compound; space group; system; theory; result
C2H3AgClN; P21/m; at 3 GPa; rVV10; computed Eg^dir 2.933 eV
cubic Ba4O3; P-43m; -; TPSS; computed bandgap energy 0.16 eV
PtRh2Zn; Cmmm; -; HSE12; "DOS near EF (about ±0.2 eV) 0.484 states/eV per atom; average Fermi velocity 7.207 10⁵ m/s"
orthorhombic TiSiO4; C222_1; -; HSE06; atomic volume 20.3 Å³/atom